First-principles data

compound  space group  observed  functional  result
SnO  Pca21  SnO (tetragonal, P4/nmm): density = 6.446 g/cm³ (273 K)  r2SCAN+rVV10  density 5.900 g/cm³; mean distance to the nearest neighbour 2.108 Å; lattice constant a 5.338 Å; lattice constant b 5.611 Å; lattice constant c 5.063 Å; mean distance from Sn to its 3 nearest neighbours 2.118 Å
CdBe2Se2S  Cc, No. 9  -  HSE06 hybrid DFT  density 4.608 g/cm³; mean distance to the nearest neighbour 2.233 Å; lattice constant a 6.596 Å; lattice constant b 11.43 Å; lattice constant c 6.438 Å; β of the conventional cell 108.0 °
ordered BaSrSi0.25Ge0.75  P-43m, No. 215  -  HSE06 hybrid DFT  density 3.896 g/cm³; mean distance to the nearest neighbour 3.404 Å; lattice constant a 7.875 Å; mean distance from Si to its 8 nearest neighbours 3.403 Å; mean distance from Ge to its 8 nearest neighbours 3.412 Å
ordered Cd0.2Zn0.8Se0.7S0.1Te0.2  C2, No. 5  -  r2SCAN meta-GGA  density 5.355 g/cm³; mean distance to the nearest neighbour 2.476 Å; lattice constant a 5.807 Å; lattice constant b 29.22 Å; lattice constant c 5.805 Å; β of the conventional cell 90.25 °